ordered Ba₁.₅Sr₀.₅IrO₄ [#38]; r²SCAN; DOS near EF (about ±0.4 eV): 0.457 states/eV per atom
Hf₂PdNiSi₄ [#6], Ge dopant on a Si site (Ge_Si) (site 4 of 4), substituted fraction x = 1/16; r²SCAN+SOC; DOS near EF (about ±0.4 eV): 0.443 states/eV per atom
Mn2Fe2Co [Cm]; r²SCAN; DOS near EF (about ±0.4 eV): 1.451 states/eV per atom
TiV₅Sb₂ [#115], neutral antisite Sb on the Ti sublattice (Sb_Ti), simulation box of 32 atoms; GGA-PBEsol; DOS near EF (about ±0.4 eV): 0.922 states/eV per atom
CoRh₁₅Al₁₆ [#225]; optB88-vdW; DOS near EF (about ±0.4 eV): 0.354 states/eV per atom
delta-Pd2Al3 [P-3m1], Zn substituting for Pd, 1 in 18; HSE; DOS near EF (about ±0.4 eV): 0.195 states/eV per atom
Ni3InN [Pm-3m], Zn substituting for In, 1 in 8; r²SCAN+SOC; DOS near EF (about ±0.4 eV): 0.441 states/eV per atom
Ba2In5Ga3 [C222]; r²SCAN; DOS near EF (about ±0.4 eV): 0.269 states/eV per atom
Y₂IrNiAl [#44]; HSE; DOS near EF (about ±0.4 eV): 0.531 states/eV per atom
Sr₂Rh₅Sb₄ [#69]; SCAN+rVV10; DOS near EF (about ±0.4 eV): 0.511 states/eV per atom
Sr₄GaSi₃ [#25], Sn dopant on a Ga site (Sn_Ga), substituted fraction x = 1/4; r²SCAN (remark: doubtful: the average over energy may be far from the value at the Fermi level itself, and can even change the other way); DOS near EF (about ±0.4 eV): 0.305 states/eV per atom
NpOSe [#129]; HSE (remark: doubtful); DOS near EF (about ±0.4 eV): 0.540 states/eV per atom; spin polarisation in the vicinity of the Fermi level: 94.94 %
SrMg₂ScAu₄ [#166], neutral Mg vacancy (V_Mg), simulation box of 32 atoms; HSE; DOS near EF (about ±0.4 eV): 0.437 states/eV per atom
Cs₄CaF₅ [#87]; GGA-PBEsol; DOS near EF (about ±0.4 eV): 0.154 states/eV per atom
Ca₂Pt₃Sn [#166], Fe dopant on a Pt site (Fe_Pt), substituted fraction x = 1/12; HSE; DOS near EF (about ±0.4 eV): 0.361 states/eV per atom; spin polarisation in the vicinity of the Fermi level: -6.29 %; net magnetic moment of the simulation cell (spin only): 3.057 Bohr magnetons; maximum local spin moment: 3.252 Bohr magnetons
TiIrGe [Pnma]; r²SCAN; DOS near EF (about ±0.4 eV): 0.642 states/eV per atom
Zr₂VCu₃ [#166]; HSE; DOS near EF (about ±0.4 eV): 0.657 states/eV per atom; spin polarisation in the vicinity of the Fermi level: -25.37 %; Hill shear modulus: 31.20 GPa; VRH-averaged elastic modulus E: 85.16 GPa; C11: 140.3 GPa; C12: 104.0 GPa
CuNi₅Se₈ [#216], Sn dopant on a Ni site (Sn_Ni) (4-fold site), Sn doping level: 20%; BEEF-vdW; DOS near EF (about ±0.4 eV): 0.633 states/eV per atom
YAgCuIn [#216], neutral antisite Cu on the Ag sublattice (Cu_Ag), simulation box of 32 atoms; HSE; DOS near EF (about ±0.4 eV): 0.276 states/eV per atom
Ti₂PtSi₂ [#127]; r²SCAN; DOS near EF (about ±0.4 eV): 0.562 states/eV per atom
Ta₃Cr [#123]; HSE; DOS near EF (about ±0.4 eV): 0.854 states/eV per atom; Hill shear modulus: 52.07 GPa; VRH-averaged elastic modulus E: 144.4 GPa; C11: 367.7 GPa; C12: 141.1 GPa; C13: 155.1 GPa
ordered TiW₀.₅Mo₀.₅Te₄ [#187]; OFR2; DOS near EF (about ±0.4 eV): 0.355 states/eV per atom
Zr₂Ir₃In₂ [#166], neutral Ir vacancy (V_Ir) (11-fold site), simulation box of 28 atoms; vdW-DF; DOS near EF (about ±0.4 eV): 0.422 states/eV per atom
orthorhombic Co₂Si, Ru dopant on a Co site (Ru_Co) (site 2 of 2), substituted fraction x = 1/16; r²SCAN; DOS near EF (about ±0.4 eV): 0.694 states/eV per atom; spin polarisation in the vicinity of the Fermi level: -27.59 %; net magnetic moment of the simulation cell (spin only): 11.34 Bohr magnetons; maximum local spin moment: 1.048 Bohr magnetons
Zr₅Ge₃O [#193]; HSEsol; DOS near EF (about ±0.4 eV): 0.346 states/eV per atom
BaSr₄Ca₄ [#139]; r²SCAN+SOC; DOS near EF (about ±0.4 eV): 1.201 states/eV per atom
LaZnAl [C2/m], neutral Zn-on-Al antisite, 24-atom cell; GGA-PBEsol; DOS near EF (about ±0.4 eV): 0.600 states/eV per atom
4Hc-TaSe₂; DFT-LDA; DOS near EF (about ±0.4 eV): 0.690 states/eV per atom
Ta₂Nb₇ [#12], W dopant on a Nb site (W_Nb) (site 1 of 4), substituted fraction x = 1/28; r²SCAN+rVV10; DOS near EF (about ±0.4 eV): 1.305 states/eV per atom
MoSi₇C₈ [#156], Ge dopant on a Si site (Ge_Si) (site 3 of 7), Ge doping level: 4.76%; GGA-PBEsol (remark: doubtful: the cells may differ in a second way, such as a distortion that only some of them made, so their differences needn't come from the stated change); DOS near EF (about ±0.4 eV): 0.117 states/eV per atom
MgRu₆As₄ [#187], Au dopant on a Ru site (Au_Ru) (4-fold site), substituted fraction x = 1/18; HSE; DOS near EF (about ±0.4 eV): 0.357 states/eV per atom
NbMn₈Ru₃ [#156], neutral Ru vacancy (V_Ru) (next to 12 Mn, 3 Nb and 1 Ru), simulation box of 36 atoms; HSE; DOS near EF (about ±0.4 eV): 0.699 states/eV per atom